Calculated properties

GGA-PBEsol run on CoPt5 (P4/mmm) finished: softest optical mode frequency at q = 0 (negative if unstable) = 56.98 cm-1
PET-MAD-S 1.6 (machine-learned potential) run on Sc2Ge2Te5 (Cm) finished: softest optical mode frequency at q = 0 (negative if unstable) = -64.87 cm-1
MACE-MPA-0 (machine-learned potential) run on Y5S6 (C2/m) finished: softest optical mode frequency at q = 0 (negative if unstable) = 94.31 cm-1
MACE-MPA-0+D3(BJ) (machine-learned potential) run on LaAuO (P4/nmm) finished: softest optical mode frequency at q = 0 (negative if unstable) = 61.32 cm-1
SevenNet-0 (machine-learned potential) run on Hf2RuAl3 (P63/mmc) finished: softest optical mode frequency at q = 0 (negative if unstable) = 42.30 cm-1
GGA-PBEsol run on Fr2HgF2Cl2 (I4/mmm) finished: softest optical mode frequency at q = 0 (negative if unstable) = 31.94 cm-1
GGA-PBEsol run on RhPt2Zn (R-3m) finished: softest optical mode frequency at q = 0 (negative if unstable) = 58.81 cm-1
GGA-PBEsol run on Zr5S2 (C2/c) finished: softest optical mode frequency at q = 0 (negative if unstable) = 87.78 cm-1
GGA-PBEsol run on NiSbAs (Pmn21) finished: softest optical mode frequency at q = 0 (negative if unstable) = 95.13 cm-1
GGA-PBEsol run on Pt2AuGa2 (P4/mbm) finished: softest optical mode frequency at q = 0 (negative if unstable) = 11.74 cm-1
MACE-MPA-0 (machine-learned potential) run on Nb4VGa3 (I4/mcm) finished: softest optical mode frequency at q = 0 (negative if unstable) = 86.72 cm-1
MACE-MPA-0 (machine-learned potential) run on Ba3LaAg4 (P4/mmm) finished: softest optical mode frequency at q = 0 (negative if unstable) = 25.04 cm-1
GGA-PBEsol run on YSbS3 (P21/m) finished: softest optical mode frequency at q = 0 (negative if unstable) = 64.76 cm-1
MACE-MPA-0 (machine-learned potential) run on ZrCoGa2 (Cmcm) finished: softest optical mode frequency at q = 0 (negative if unstable) = 104.0 cm-1
GGA-PBEsol run on Nb6CN2 (P-31m) finished: softest optical mode frequency at q = 0 (negative if unstable) = 158.0 cm-1
PET-OMAD-S (machine-learned potential) run on BeZnS2 (Pna21) finished: softest optical mode frequency at q = 0 (negative if unstable) = 86.66 cm-1
GGA-PBEsol run on Sc4AgZn (P4/mmm) finished: softest optical mode frequency at q = 0 (negative if unstable) = 77.63 cm-1
MACE-MPA-0 (machine-learned potential) run on Ni3AgSn2Sb (Cm) finished: softest optical mode frequency at q = 0 (negative if unstable) = 68.98 cm-1
PET-OMAD-S (machine-learned potential) run on Ba8Pt3Pd2 (C2/m) finished: softest optical mode frequency at q = 0 (negative if unstable) = 32.50 cm-1
SevenNet-l3i5 (machine-learned potential) run on IrInO4 (P2/c) finished: softest optical mode frequency at q = 0 (negative if unstable) = 107.7 cm-1
PET-MAD-S 1.6+D3(BJ) (machine-learned potential) run on CaPS3 (C2/m) finished: softest optical mode frequency at q = 0 (negative if unstable) = -35.95 cm-1
GGA-PBEsol run on RaAs2O6 (P-31m) finished: softest optical mode frequency at q = 0 (negative if unstable) = 81.42 cm-1
SevenNet-l3i5 (machine-learned potential) run on HfZr3NbN5 (Imm2) finished: softest optical mode frequency at q = 0 (negative if unstable) = 94.42 cm-1
rVV10 run on MgSn4ZnO6 (Cm) finished: softest optical mode frequency at q = 0 (negative if unstable) = 45.92 cm-1
rVV10 run on ordered MoS0.5SeTe0.5 (C2/m) finished: softest optical mode frequency at q = 0 (negative if unstable) = 21.82 cm-1
GGA-PBEsol run on ordered In0.4Al0.6P0.8Sb0.2 (Cm) finished: softest optical mode frequency at q = 0 (negative if unstable) = 54.06 cm-1
MACE-MPA-0 (machine-learned potential) run on MgSn2As2 (R-3m) finished: softest optical mode frequency at q = 0 (negative if unstable) = 46.73 cm-1
MACE-MPA-0 (machine-learned potential) run on ordered Mg0.5Cd0.25Zn0.25O (P3m1) finished: softest optical mode frequency at q = 0 (negative if unstable) = 51.47 cm-1
GGA-PBEsol run on Au3O4 (P21/c) finished: softest optical mode frequency at q = 0 (negative if unstable) = 53.45 cm-1
GGA-PBEsol run on Zr4ZnGaC2 (P-6m2) finished: softest optical mode frequency at q = 0 (negative if unstable) = 51.09 cm-1
MACE-MPA-0 (machine-learned potential) run on NbFe3Ga2 (P-3m1) finished: softest optical mode frequency at q = 0 (negative if unstable) = 69.93 cm-1
SevenNet-0 (machine-learned potential) run on AuAg3In8 (Pm-3m) finished: softest optical mode frequency at q = 0 (negative if unstable) = 30.26 cm-1